Computed values

We ran ωB97M-V//ωB97X-D3(BJ) on the gas-phase dissociation GeMe2Br⁻ → GeMe2⁻ + Br (remark: not checked against measurements) and found that its ΔE_diss(0 K) is 4.12 eV.

When the gas-phase release of a singly charged chlorine cation from SiCl(OH)⁺ to form Si(OH) is calculated with ωB97M-V//ωB97X-D3(BJ) (remark: not checked against measurements), the ΔE_diss(0 K) is 8.28 eV.

We ran ωB97M-V//ωB97X-D3(BJ) on Br atom loss from gas-phase SnClBr₃⁻ to give SnClBr₂⁻ (remark: not checked against measurements) and found that its ΔE_diss(0 K) is 1.43 eV.

We ran ωB97M-V//ωB97X-D3(BJ) on the gas-phase release of a singly charged chlorine cation from CrO₂Cl⁺ to form CrO₂ (remark: not checked against measurements; the double hybrid and the other functionals disagree; unsure, as CCSD(T) disagrees) and found that its ΔE_diss(0 K) is 5.64 eV.